reduced-density amorphous InGaZnO4 (ρ = 5.53 g cm⁻³), In atom (with a share of the trapped electrons; neighbours O at 2.07, 2.19 and 2.23 Å; nearest metal In at 2.93 Å; 2.23 Å from the defect) at an O vacancy holding one H (charge -1; as H on metal; the missing O was bonded to 3 In and 1 Ga; nearest metals Ga at 2.0 Å, In at 2.2 Å, In at 2.3 Å, In at 2.7 Å and In at 3.0 Å) by LAK on r2SCAN geometries (remark: such values missed their lab check, which had only other elements; a learned potential made the glass; metals trap two of the electrons, and in HSE06 such forms are almost never as stable as charge +1) -> ¹¹⁵In quadrupolar coupling constant C_Q -386 MHz, asymmetry parameter η of the electric field gradient tensor 0.36